Calculated properties

According to DFT-HSE06, Zn incorporated on the Ga sublattice (next to 1 N) in Al6Ga2N7P [P3m1] (12.5% Zn) has a density of states within about 0.4 eV of the Fermi energy of 0.033 states/eV per atom. According to SG4, Ag12InAl3 [P4/mmm] (remark: doubtful) has a density of states within about 0.4 eV of the Fermi energy of 0.323 states/eV per atom. At the GFN1-xTB (tight binding) level, a neutral C interstitial in CGe2Si [Pm] (24-atom cell) shows a density of states within about 0.4 eV of the Fermi energy of 0.101 states/eV per atom. At the DFT-r2SCAN level, Fe6GeSi [P4/mmm] shows a density of states within about 0.4 eV of the Fermi energy of 0.526 states/eV per atom, a spin polarization near EF of -11.30 % and a largest atomic spin magnetic moment of 2.551 μB.